Simulation summary

At the PBEsol on r²SCAN geometries level, dissolved V in NiAl (space group Pm-3m) (rich limits set by the pure elements or spontaneous vacancies, ignoring other compounds) (remark: the same calculation in r2SCAN missed its lab check; this route is in doubt) shows a Q (V_Ni mechanism, equilibrium, Ni-rich, from the most stable site) of 5.65 eV and an equilibrium E_a for Ni-vacancy-assisted diffusion from the ground-state site, Al-rich of 2.62 eV. According to DFT-r2SCAN, dissolved Na in Ni3Si (space group Pm-3m) (rich limits set by the pure elements or spontaneous vacancies, ignoring other compounds) (remark: this method missed its lab check; this route is in doubt) has a Q (V_Ni mechanism, equilibrium, Ni-rich, from the most stable site) of 3.22 eV and an equilibrium E_a for Ni-vacancy-assisted diffusion from the ground-state site, Si-rich of 1.83 eV.